Compound, Case, Theory, Remark, "Change in peak energy of the proposed reaction pathway from the clean surface, both referenced to the gas phase [eV]"
"Al(CH3)3* → Al(CH3)2* + CH3* over IrAl(110) terminated by Al and Ir, CH3 precoverage 7.8 nm⁻²", 1.02 nm² cell, RPBE//rev-vdW-DF2, "the surface itself rearranges; the layer rearranges into a higher form than its reference, and a lower one may exist; the clean surface was searched harder than the layer; getting through the layer probably has a higher barrier; no saddle was found on the path; it binds differently on the clean surface; the clean surface's value is doubtful", 4.03
the reaction NiCp(NO)* → Ni(Cp)* + NO* on Ni-terminated δ-Ni2Si(100) (axes b < a < c) precovered with 4.8 I per nm², 1.05 nm² cell, RPBE//rev-vdW-DF2, no saddle was found on the path; it binds differently on the clean surface, 1.82
elementary step MoBr4* → MoBr3* + Br* on Si-covered Mo(110) with 10.7 preadsorbed Si atoms per nm², 1.12 nm² cell, optB88-vdW//rev-vdW-DF2, the same calculation in rev-vdW-DF2 missed its lab check on clean surfaces' barriers; the clean surface's value is doubtful; no saddle was found on the path, 3.88
the reaction O2* → 2 O* on Ir(211) precovered with 1.8 CH2CHCH2 per nm², 1.09 nm² cell, RPBE//rev-vdW-DF2, no saddle was found on the path; the clean surface's value is doubtful, 0.06